Computed values

* La-Pb compound LaPb3 in P4/mmm, H(i)[0], +1% biaxial (001) strain, 32-atom supercell, La-rich conditions: SevenNet-l3i5 (machine-learned potential) (remark: doubtful) formation enthalpy 0.24 eV
* Ba2F2ICl in P4mm: PBEsol density 4.987 g/cc, average nearest-neighbor distance 2.879 Å, mean nearest-neighbour (NN) distance of iodine for a coordination number of 18 3.957 Å, mean nearest-neighbour (NN) distance of chlorine for a coordination number of 18 3.796 Å
* Sc2SeTe2 in R-3m, 2D slab, 1-layer: optB86b-vdW electron affinity (EA) 5.09 eV
* magnesium cadmium sulfide (MgCdS2) in P3m1, (11-20)-oriented surface, 12.2 Å thick: PBE electron affinity (EA) 4.01 eV